First-principles data

Calculations on the reaction O-H* + HfI4 → O-HfI3* + HI on methylated a-SiO2 (SiOCH model) with 2.8 Si-CH3 and 1.4 OH per nm² (lateral cell area: 1.45 nm²) with rev-vdW-DF2//r2SCAN+rVV10 (remark: r2SCAN+rVV10 missed its lab check on barriers; one patch of a glass that a learned potential made; the slab may have a lower form) yield an activation barrier (from the adsorbed state) of 0.44 eV and a transition-state energy (relative to the separated reactants) of -0.30 eV. Calculations on the etch step (*Si)(*SiF)2SiF + HF(g) → (*SiF)2SiF2 + *SiH (HF breaking the Si-Si back bond) on Si(110) with a single fluorine atom chemisorbed on each first-layer silicon atom (periodic slab with a lateral area of 1.25 nm²) with HSE06-D3(BJ)//r2SCAN+rVV10 with a CCSD(T) cluster correction (remark: r2SCAN+rVV10 missed its lab check on barriers) yield an activation barrier (from the adsorbed state) of 1.82 eV, a transition-state energy (relative to the separated reactants) of 1.66 eV, a reverse barrier of 2.39 eV and an overall barrier (largest rise from any state to a later one) of 1.82 eV.